Calculated properties

Within DFT (LDA), CaNbO3 (space group #167) is found to have a formation enthalpy of -3.18 eV/atom.
Within DFT (LDA), K2CsSbO4 (space group I-4) is found to have a formation enthalpy of -1.81 eV/atom.
TiVIr2O8 (space group #71) was studied in TM (remark: doubtful: it includes the strain energy of another functional's geometry), where its formation enthalpy equals -1.76 eV/atom.
MoRu3 (space group #25) was studied in DFT-PBEsol, where its formation enthalpy equals -0.03 eV/atom.
PbSnTeSe (space group #11) was studied in DFT (LDA) (remark: doubtful: it includes the strain energy of another functional's geometry), where its formation enthalpy equals -0.37 eV/atom.
Within AM05, Pb4ZnCuO6 (space group #12) (remark: doubtful: it includes the strain energy of another functional's geometry) is found to have a formation enthalpy of -0.87 eV/atom.
MgSn2Se2Te (space group P3m1) was studied in PET-OMAD-S (machine-learned potential), where its formation enthalpy equals -0.60 eV/atom.
NbCoPd (space group #44) was studied in DFT-PBEsol, where its formation enthalpy equals -0.19 eV/atom.
GaGe2Bi (space group #122) was studied in DFT-HSE06 (remark: doubtful: it includes the strain energy of another functional's geometry), where its formation enthalpy equals 0.10 eV/atom.
In4AlAs3Sb2 (space group #44) was studied in DFT-r2SCAN, where its formation enthalpy equals -0.33 eV/atom.
CdPb2HgS3Se (space group Pm) was studied in DFT-HSE06, where its formation enthalpy equals -0.47 eV/atom.
Ba2MnCo3Sb4 (space group #21) was studied in PET-OMat-S (machine-learned potential), where its formation enthalpy equals -0.34 eV/atom.
Within DFT-HSE06, InGa2BP4 (space group #160) is found to have a formation enthalpy of -0.20 eV/atom.
tetragonal BaPbO3 (space group #140) was studied in DFT-r2SCAN, where its formation enthalpy equals -1.92 eV/atom.
MgLaPtAu (space group R3m) was studied in PET-MAD-S 1.6 (machine-learned potential), where its formation enthalpy equals -0.93 eV/atom.
Within DFT (LDA), Ca2MgNP (space group #123) is found to have a formation enthalpy of -1.27 eV/atom.
VReSb4 (space group #8) was studied in DFT-r2SCAN, where its formation enthalpy equals 0.12 eV/atom.
Within DFT-PBEsol, Cu2ZnSiS2Te2 (space group #42) is found to have a formation enthalpy of -0.30 eV/atom.
Ca4SeTe3 (space group Cmmm) was studied in WC, where its formation enthalpy equals -1.81 eV/atom.
ZnWN2 (space group #186) was studied in BEEF-vdW, where its formation enthalpy equals -0.23 eV/atom.
W2Te3Se (space group #8) was studied in r²SCAN+rVV10, where its formation enthalpy equals -0.20 eV/atom.
Within SevenNet-l3i5 (machine-learned potential), LiCuF2 (space group #166) is found to have a formation enthalpy of -2.08 eV/atom.
D019 MoRh3 was studied in PET-OMat-S (machine-learned potential), where its formation enthalpy equals -0.27 eV/atom.
Rh3P3ICl5 (space group #157) was studied in DFT (LDA), where its formation enthalpy equals -0.86 eV/atom.